* MoAg intermetallic (P2<sub>1</sub>/m, No. 11): MACE-MPA-0 (machine-learned potential) shear modulus (Hill average) 47.86 GPa, Young's modulus (Hill average) 128.6 GPa, Poisson's ratio (Hill average) 0.343, longitudinal speed of sound in a polycrystal 4.469 km/s, transverse speed of sound in a polycrystal 2.185 km/s, elastic Debye temperature 284.8 K